First-principles data

formula; symmetry; case; method; remark; result
Si; -; Fᵢ-Oᵢ complex, net magnetization 1 μB (q = 0), 0 μB (q = -1), metastable geometry for q = -1; HSE06; "one charge is never the lowest (negative U); one charge would lose its carrier to a band"; "mass-weighted displacement ΔQ between charge states 0 and -1 1.61 amu^½ Å; ΔR_max between charge states 0 and -1 0.28 Å"
A-La₂O₃; -; Si_La center, net magnetization 1 μB (q = 0), 0 μB (q = -1), metastable geometry for q = -1; HISS; "one charge is never the lowest (negative U); depends on the cell's size"; "mass-weighted displacement ΔQ between charge states 0 and -1 2.40 amu^½ Å; ΔR_max between charge states 0 and -1 0.08 Å"
sapphire (Al₂O₃); -; N_O-V_O complex, net magnetization 1 μB (q = +2), 0 μB (q = +1), metastable geometry for q = +1; HISS; -; "mass-weighted displacement ΔQ between charge states +2 and +1 1.71 amu^½ Å; ΔR_max between charge states +2 and +1 0.16 Å"
β-Si₃N₄; -; Oᵢ-Oᵢ complex, net magnetization 0 μB (q = -2), 1 μB (q = -3), metastable geometry for q = -2; HSE06; "one charge is never the lowest (negative U); the pair isn't bound at some charges"; "mass-weighted displacement ΔQ between charge states -2 and -3 3.94 amu^½ Å; ΔR_max between charge states -2 and -3 0.54 Å"
monoclinic HfO₂; -; C_O-La_Hf complex, O site in a shell of 3 Hf, mean radius 2.08 Å, charge states +1 and 0 with net moments of 2 μB and 1 μB respectively, the 0 state being metastable; HSE06; "it has rearranged away from the named sites; one charge is never the lowest (negative U)"; "mass-weighted displacement ΔQ between charge states +1 and 0 3.41 amu^½ Å; ΔR_max between charge states +1 and 0 0.17 Å"
gallium arsenide GaAs; -; O_As-V_As complex, net magnetization 1 μB (q = +1), 0 μB (q = 0), metastable geometry for q = +1; DD-r2SCAN; one charge is never the lowest (negative U); "mass-weighted displacement ΔQ between charge states +1 and 0 10.92 amu^½ Å; ΔR_max between charge states +1 and 0 0.87 Å"
4H-SiC; P6₃mc; V_Si-Oᵢ complex, at the h site of Si, total magnetic moment 1 μ_B for q = +1 and 0 μ_B for q = 0; DD-r2SCAN; "the same atoms are lower as another defect; the spin is unsure; may be a broken-symmetry spin state"; "mass-weighted displacement ΔQ between charge states +1 and 0 2.66 amu^½ Å; ΔR_max between charge states +1 and 0 0.42 Å"
low quartz (SiO₂); -; Al_Si-Sn_Si complex, net magnetization 2 μB (q = +1), 1 μB (q = 0), metastable geometry for q = 0; r²SCAN; "one charge would lose its carrier to a band; depends on the cell's size"; "mass-weighted displacement ΔQ between charge states +1 and 0 1.96 amu^½ Å; ΔR_max between charge states +1 and 0 0.16 Å"
hafnium zirconium oxide HfZrO₄; Pc; Fe_Hf center, μ_tot(q = -1) = 5 μB, μ_tot(q = -2) = 4 μB; HSE06; -; "mass-weighted displacement ΔQ between charge states -1 and -2 1.64 amu^½ Å; ΔR_max between charge states -1 and -2 0.17 Å"
indium gallium zinc oxide InGaZnO₄; P2/m; Al_Ga-V_Zn complex, cation-ordered structure, total magnetic moment 1 μB for q = +1 and 0 μB for q = 0; r²SCAN; "one charge is never the lowest (negative U); the spin is unsure"; "mass-weighted displacement ΔQ between charge states +1 and 0 3.47 amu^½ Å; ΔR_max between charge states +1 and 0 0.32 Å"
zinc oxide ZnO; -; Os_Zn center, net magnetization 2 μB (q = +2), 3 μB (q = +1), metastable geometry for q = +2; DD-r2SCAN; the spin is unsure; "mass-weighted displacement ΔQ between charge states +2 and +1 4.65 amu^½ Å; ΔR_max between charge states +2 and +1 0.25 Å"
β-Ga₂O₃; -; Co_Ga center, Ga site in a shell of 6 O, mean radius 2.00 Å, charge states 0 and -1 with net moments of 2 μB and 3 μB respectively, the 0 state being metastable; HISS; a lower electronic state was found; "mass-weighted displacement ΔQ between charge states 0 and -1 2.01 amu^½ Å; ΔR_max between charge states 0 and -1 0.21 Å"
aluminum nitride AlN; -; Sb_N center, μ_tot(q = 0) = 0 μB, μ_tot(q = -1) = 1 μB; DD-r2SCAN; -; "mass-weighted displacement ΔQ between charge states 0 and -1 2.31 amu^½ Å; ΔR_max between charge states 0 and -1 0.19 Å"
a Si vacancy near the interface of HfO2 on Si(001); -; 0.3 Å into the Si from interface 2, the lower (001) face of Si against HfO2, at a site bonded to 2 O + 2 Si; HSE06; "one site in one model; includes a wider rearrangement of the stack; this method missed its lab check; includes rebonding"; mass-weighted displacement ΔQ between charge states +2 and 0 16.1 amu^½ Å
rutile GeO₂; -; Cd_Ge center, μ_tot(q = 0) = 2 μB, μ_tot(q = -1) = 1 μB; HSE06; -; "mass-weighted displacement ΔQ between charge states 0 and -1 0.90 amu^½ Å; ΔR_max between charge states 0 and -1 0.07 Å"
diamond (C); -; Cᵢ center, net magnetization 1 μB (q = -1), 0 μB (q = -2), metastable geometry for q = -1; HSE06; -; "mass-weighted displacement ΔQ between charge states -1 and -2 0.28 amu^½ Å; ΔR_max between charge states -1 and -2 0.03 Å"
cubic In₂O₃; -; Hf_In-V_O complex, In site, CN = 6 (O), d_avg = 2.19 Å, M = 1 μB (q = +2), 0 μB (q = +1); DD-r2SCAN; the pair isn't bound at some charges; "mass-weighted displacement ΔQ between charge states +2 and +1 3.69 amu^½ Å; ΔR_max between charge states +2 and +1 0.23 Å"
zinc blende SiGe; F4̄3m; Ir_Si center, ordered compound, not a random alloy, M_tot(q = +1) = 0 μB, M_tot(q = 0) = 1 μB; r²SCAN; -; "mass-weighted displacement ΔQ between charge states +1 and 0 2.11 amu^½ Å; ΔR_max between charge states +1 and 0 0.08 Å"
magnesium oxide MgO; -; Co_Mg center, μ_tot(q = 0) = 3 μB, μ_tot(q = -1) = 2 μB; r²SCAN; -; "mass-weighted displacement ΔQ between charge states 0 and -1 1.11 amu^½ Å; ΔR_max between charge states 0 and -1 0.09 Å"
anatase (TiO₂); -; Mn_Ti center, μ_tot(q = -1) = 4 μB, μ_tot(q = -2) = 5 μB; HISS; -; "mass-weighted displacement ΔQ between charge states -1 and -2 2.41 amu^½ Å; ΔR_max between charge states -1 and -2 0.31 Å"
interstitial H close to the interface of Al₂O₃ on the In-terminated (001) surface of InAs; -; 2.1 Å into the InAs from interface 2, the lower cation-terminated (001) face of InAs against Al2O3, bonded to 1 As at charge +1, bonded to 1 In at charge -1; HSE06; "one site in one model; one charge is only metastable; includes a wider rearrangement of the stack; not converged with the cell's size; a charge may be bound only by the small cell; this method missed its lab check; includes rebonding"; mass-weighted displacement ΔQ between charge states 0 and -1 9.8 amu^½ Å
monoclinic ZrO₂; P2₁/c; Cl_O center, O site, CN = 3 (Zr), d_avg = 2.09 Å, M = 1 μB (q = 0), 0 μB (q = -1); HSE06; -; "mass-weighted displacement ΔQ between charge states 0 and -1 1.36 amu^½ Å; ΔR_max between charge states 0 and -1 0.13 Å"
indium phosphide InP; -; Ag_In center, μ_tot(q = -1) = 1 μB, μ_tot(q = -2) = 0 μB; HISS; -; "mass-weighted displacement ΔQ between charge states -1 and -2 2.44 amu^½ Å; ΔR_max between charge states -1 and -2 0.09 Å"
Si2N2O; Cmc21; O on N's site, net spin 0 μB at charge +1 and 1 μB at charge 0; HISS; one charge is never the lowest (negative U); "mass-weighted displacement ΔQ between charge states +1 and 0 5.29 amu^½ Å; ΔR_max between charge states +1 and 0 0.91 Å"